cubic perovskite BaNbO3 [Pm-3m] (at 10 GPa) was studied in DFT-PBEsol, where its average DOS within approximately ±0.2 eV of the Fermi level equals 0.227 states/eV per atom, its Voigt–Reuss–Hill shear modulus equals 109.1 GPa, its modulus of elasticity (Hill average) equals 282.9 GPa, its c$_{11}$ equals 436.0 GPa, its c$_{12}$ equals 129.6 GPa and its c$_{44}$ equals 86.67 GPa.
Within SCAN+rVV10, TiGaSi [Cmcm] (under an applied pressure of 12 GPa) is found to have an average DOS within approximately ±0.2 eV of the Fermi level of 0.430 states/eV per atom.
Within DFT-r2SCAN, LiIrBi$_2$O$_6$ [R3] is found to have an average DOS within approximately ±0.2 eV of the Fermi level of 0.410 states/eV per atom.
Within WC, YAu2Si2 [I4/mmm] is found to have an average DOS within approximately ±0.2 eV of the Fermi level of 0.239 states/eV per atom.
NbVB$_2$ [Amm2] was studied in vdW-DF3-opt1, where its average DOS within approximately ±0.2 eV of the Fermi level equals 0.294 states/eV per atom and its Fermi velocity averaged over the Fermi surface equals 4.303 10⁵ m/s.
Fe$_2$NiPd [Cmmm] was studied in DFT-PBEsol, where its average DOS within approximately ±0.2 eV of the Fermi level equals 0.610 states/eV per atom, its Fermi velocity averaged over the Fermi surface equals 4.391 10⁵ m/s, its spin polarisation in the vicinity of the Fermi level equals -50.67 %, its Voigt–Reuss–Hill shear modulus equals 98.08 GPa, its modulus of elasticity (Hill average) equals 253.7 GPa and its max. atomic spin moment m$_s$ equals 2.761 μ_B.
Within HISS+SOC, Ca$_2$PtAuP$_2$ [P$\bar{6}$m2] (+3% (001) biaxial strain) is found to have an average DOS within approximately ±0.2 eV of the Fermi level of 0.151 states/eV per atom, a strain energy of 15.98 meV per atom and a mean in-plane stress (negative in compression) of 4.094 GPa.
ordered ScTe$_{0.5}$Se$_{0.5}$ [P$\bar{6}$m2] (+1.5% strain applied along the [0001] axis) was studied in HSEsol, where its average DOS within approximately ±0.2 eV of the Fermi level equals 0.513 states/eV per atom and its Fermi velocity averaged over the Fermi surface equals 3.531 10⁵ m/s.
Within r2SCAN+D3(BJ)-ATM+SOC, Hf4CN2 [I-4m2] is found to have an average DOS within approximately ±0.2 eV of the Fermi level of 0.522 states/eV per atom.
Within DFT-r2SCAN, Ga$_3$GeSe$_2$ [Immm] is found to have an average DOS within approximately ±0.2 eV of the Fermi level of 0.215 states/eV per atom, a Voigt–Reuss–Hill shear modulus of 42.14 GPa, a modulus of elasticity (Hill average) of 103.9 GPa, a Poisson's ratio ν$_H$ in the Hill approximation of 0.233, a polycrystalline longitudinal sound velocity of 4.451 km/s and a transverse sound velocity v$_t$ of the polycrystalline aggregate of 2.627 km/s.
Within TM, ZrNbAs [I4/mmm] (+1.6% (001) biaxial strain) is found to have an average DOS within approximately ±0.2 eV of the Fermi level of 0.521 states/eV per atom, a strain energy of 8.493 meV per atom and a mean in-plane stress (negative in compression) of 4.800 GPa.
ZnLa$_3$O [Pm$\bar{3}$m] was studied in SG4 (remark: doubtful), where its average DOS within approximately ±0.2 eV of the Fermi level equals 0.634 states/eV per atom.
Within HSEsol+SOC, Ba2Mn2FeCoP4 [C222] (at 6 GPa) is found to have an average DOS within approximately ±0.2 eV of the Fermi level of 0.383 states/eV per atom.
La$_3$GeTe$_2$ [P$\bar{3}$m1] was studied in DFT-PBEsol, where its average DOS within approximately ±0.2 eV of the Fermi level equals 0.408 states/eV per atom, its Voigt–Reuss–Hill shear modulus equals 31.05 GPa, its modulus of elasticity (Hill average) equals 79.25 GPa, its c$_{11}$ equals 101.4 GPa, its c$_{12}$ equals 30.68 GPa and its c$_{13}$ equals 47.22 GPa.
Ti$_3$Ru [Immm] was studied in DFT-HSE06, where its average DOS within approximately ±0.2 eV of the Fermi level equals 0.754 states/eV per atom and its Fermi velocity averaged over the Fermi surface equals 3.206 10⁵ m/s.
LuZrZn6 [P-6m2] was studied in DFT (LDA), where its average DOS within approximately ±0.2 eV of the Fermi level equals 0.416 states/eV per atom.
Within r2SCAN+rVV10, Mo$_2$IrNiCu$_2$Al$_2$ [P$\bar{4}$m2] is found to have an average DOS within approximately ±0.2 eV of the Fermi level of 0.868 states/eV per atom.
TaRuIrCo [Pmmm] was studied in DFT (LDA), where its average DOS within approximately ±0.2 eV of the Fermi level equals 0.876 states/eV per atom and its Fermi velocity averaged over the Fermi surface equals 3.916 10⁵ m/s.
Within DFT-r2SCAN, SrZrPd$_2$ [P4/mmm] is found to have an average DOS within approximately ±0.2 eV of the Fermi level of 0.588 states/eV per atom and a Fermi velocity averaged over the Fermi surface of 4.449 10⁵ m/s.
Within DFT (LDA), Sc$_4$RuCo [I422] is found to have an average DOS within approximately ±0.2 eV of the Fermi level of 1.097 states/eV per atom.
Within DFT-r2SCAN, Ga$_4$NAs$_2$P [P3m1] is found to have an average DOS within approximately ±0.2 eV of the Fermi level of 0.056 states/eV per atom.
Within r2SCAN+rVV10, TiPtS$_2$Te$_2$ [P3m1] (constrained to the SnPtS$_2$Te$_2$ lattice) (remark: doubtful: it relaxed to a cell whose proportions differ from the given one's by over 8%) is found to have an average DOS within approximately ±0.2 eV of the Fermi level of 0.727 states/eV per atom.
LaAgSb [P$\bar{6}$m2] was studied in revTPSS, where its average DOS within approximately ±0.2 eV of the Fermi level equals 0.772 states/eV per atom and its Fermi velocity averaged over the Fermi surface equals 3.403 10⁵ m/s.
Within BEEF-vdW, PtAl [Pm-3m] (on the lattice of PtCu) is found to have an average DOS within approximately ±0.2 eV of the Fermi level of 0.321 states/eV per atom and a Fermi velocity averaged over the Fermi surface of 10.40 10⁵ m/s.
Within DFT (LDA), Ga5NAs4 [Imm2] is found to have an average DOS within approximately ±0.2 eV of the Fermi level of 0.020 states/eV per atom.
Ca$_2$MnO$_3$ [Immm] was studied in PBEsol+SOC, where its average DOS within approximately ±0.2 eV of the Fermi level equals 0.165 states/eV per atom, its max. atomic spin moment m$_s$ equals 3.017 μ_B and its highest atom-resolved orbital moment m$_L$ in absolute value equals 0.027 μ_B.
Within DFT (LDA), TaMo [Amm2] is found to have an average DOS within approximately ±0.2 eV of the Fermi level of 0.753 states/eV per atom.
Hf$_3$TaC$_2$N$_2$ [P4/mmm] was studied in WC+SOC, where its average DOS within approximately ±0.2 eV of the Fermi level equals 0.291 states/eV per atom.
vanadium disilicide [Fddd] (-1.5% (100) biaxial strain) was studied in AM05, where its average DOS within approximately ±0.2 eV of the Fermi level equals 0.510 states/eV per atom, its strain energy equals 8.418 meV per atom and its mean in-plane stress (negative in compression) equals -7.460 GPa.
Within LDA (VWN), Ti$_3$PtN [Pm$\bar{3}$m] is found to have an average DOS within approximately ±0.2 eV of the Fermi level of 0.804 states/eV per atom.
Within DFT-r2SCAN, Co$_3$PtN [Pm$\bar{3}$m] (-1% (001) biaxial strain) is found to have an average DOS within approximately ±0.2 eV of the Fermi level of 0.770 states/eV per atom, a spin polarisation in the vicinity of the Fermi level of -80.30 %, a max. atomic spin moment m$_s$ of 1.773 μ_B, a strain energy of 2.968 meV per atom and a mean in-plane stress (negative in compression) of -4.459 GPa.
ordered InSb$_{0.25}$As$_{0.75}$ [Pm$\bar{3}$m] was studied in DFT-PBEsol, where its average DOS within approximately ±0.2 eV of the Fermi level equals 0.585 states/eV per atom.